Computed values

carbon dioxide (CO2) (C2, No. 5) was studied in GGA-PBEsol, where its ⟨d⟩ from the C site to its 4 NNs equals 1.394 Å.
Ge4C (C2/m, No. 12) was studied in GGA-PBEsol, where its ⟨d⟩ from the C site to its 4 NNs equals 2.068 Å.
Within r²SCAN, GeCSi2O8 (C2) is found to have a ⟨d⟩ from the C site to its 4 NNs of 1.389 Å.
Within r²SCAN, Ge3C (P21/m, No. 11) is found to have a ⟨d⟩ from the C site to its 4 NNs of 2.062 Å.
Within GGA-PBEsol, C7Sn (Cm, No. 8) is found to have a ⟨d⟩ from the C site to its 4 NNs of 1.734 Å.
Within GGA-PBEsol, CSi5 (C2/m, No. 12) is found to have a ⟨d⟩ from the C site to its 4 NNs of 1.980 Å.
Within GGA-PBE, CSi3 (C2/m, No. 12) is found to have a ⟨d⟩ from the C site to its 4 NNs of 2.005 Å.
Within GGA-PBEsol, CSi4 (C2) is found to have a ⟨d⟩ from the C site to its 4 NNs of 1.940 Å.
CSi3O8 (C2, No. 5) was studied in GGA-PBE, where its ⟨d⟩ from the C site to its 4 NNs equals 1.399 Å.
CSi7 (Pm, No. 6) was studied in GGA-PBE, where its ⟨d⟩ from the C site to its 4 NNs equals 2.029 Å.
Within GGA-PBEsol, C3Si3N8 (Pm, No. 6) is found to have a ⟨d⟩ from the C site to its 4 NNs of 1.514 Å.
silicon carbide (SiC) (Cc, No. 9) was studied in GGA-PBEsol, where its ⟨d⟩ from the C site to its 4 NNs equals 1.778 Å.
Within r²SCAN, CSi2O6 (C2) is found to have a ⟨d⟩ from the C site to its 4 NNs of 1.387 Å.
C2Si3 (Cm, No. 8) was studied in GGA-PBEsol, where its ⟨d⟩ from the C site to its 4 NNs equals 1.870 Å.